Computed values

According to r2SCAN+rVV10 with HSE06 band edges, a hexagonal lead iodide (0001) [4H polytype]/titanium dioxide (112) (I41/amd) heterostructure has a valence-band edge of PbI2 above that of TiO2 of 2.07 eV and a conduction-band edge of PbI2 above that of TiO2 of 0.675 eV.
At the r2SCAN+rVV10 with HSE06 band edges level, Fm-3m NaBr(100) on I4/mmm Sr4As2O(001) shows a valence-band edge of NaBr above that of Sr4As2O of -3.03 eV and a conduction-band edge of NaBr above that of Sr4As2O of 0.556 eV.
At the r2SCAN+rVV10 with HSE06 band edges level, an orthorhombic cobalt sulfarsenide (120)/α-Li2O(111) heterostructure shows a valence-band edge of CoAsS above that of Li2O of 0.890 eV and a conduction-band edge of CoAsS above that of Li2O of -3.99 eV.
At the r2SCAN+rVV10 with HSE06 band edges level, Cmc21 Si2N2O(110) on P4/mmm Ca3BN3(110) shows a valence-band edge of Si2N2O above that of Ca3BN3 of -2.75 eV and a conduction-band edge of Si2N2O above that of Ca3BN3 of 2.61 eV.
According to r2SCAN+rVV10 with HSE06 band edges, a cubic strontium titanate (100)/hexagonal copper scandium oxide (11-20) heterostructure has a valence-band edge of SrTiO3 above that of CuScO2 of -1.36 eV and a conduction-band edge of SrTiO3 above that of CuScO2 of -1.67 eV.
At the r2SCAN+rVV10 with HSE06 band edges level, an orthorhombic Ca3SiO(001)/cubic lead telluride (110) heterostructure shows a valence-band edge of Ca3SiO above that of PbTe of 1.19 eV and a conduction-band edge of Ca3SiO above that of PbTe of 1.36 eV.
At the r2SCAN+rVV10 with HSE06 band edges level, a monoclinic scandium disilicate (110)/thortveitite-type indium disilicate (110) heterostructure shows a valence-band edge of Sc2Si2O7 above that of In2Si2O7 of 0.183 eV and a conduction-band edge of Sc2Si2O7 above that of In2Si2O7 of 1.79 eV.
According to r2SCAN+rVV10 with HSE06 band edges, a hexagonal zinc oxide (10-10)/cubic zirconia(111) heterostructure has a valence-band edge of ZnO above that of ZrO2 of 0.429 eV and a conduction-band edge of ZnO above that of ZrO2 of -2.04 eV.
According to r2SCAN+rVV10 with HSE06 band edges, a cubic strontium fluoride (110)/cubic potassium zinc fluoride (100) heterostructure, coincidence cell 3 has a valence-band edge of SrF2 above that of KZnF3 of -1.39 eV and a conduction-band edge of SrF2 above that of KZnF3 of 1.30 eV.
According to r2SCAN+rVV10 with HSE06 band edges, a trigonal magnesium iodide (0001)/orthorhombic thorium disulfide (001) heterostructure has a valence-band edge of MgI2 above that of ThS2 of -1.89 eV and a conduction-band edge of MgI2 above that of ThS2 of 0.599 eV.
At the r2SCAN+rVV10 with HSE06 band edges level, a cubic strontium fluoride (111)/trigonal CaMg2Sb2(0001) heterostructure, coincidence cell 2 shows a valence-band edge of SrF2 above that of CaMg2Sb2 of -6.70 eV and a conduction-band edge of SrF2 above that of CaMg2Sb2 of 1.20 eV.
At the r2SCAN+rVV10 with HSE06 band edges level, R-3m CuCrO2(1-102) on Fm-3m ZrO2(110) shows a valence-band edge of CuCrO2 above that of ZrO2 of 1.98 eV and a conduction-band edge of CuCrO2 above that of ZrO2 of 0.244 eV.